Simulation summary

Zr2GaP (No. 11) / DFT-r2SCAN / Zr 4d electron count per atom (filled states) 3.2 / occupied Zr 4d band center relative to the Fermi level -2.52 eV / Ga 4s electron count per atom (filled states) 1.1 / occupied Ga 4s band center relative to the Fermi level -7.10 eV / Ga 4p electron count per atom (filled states) 2.2 / occupied Ga 4p band center relative to the Fermi level -3.43 eV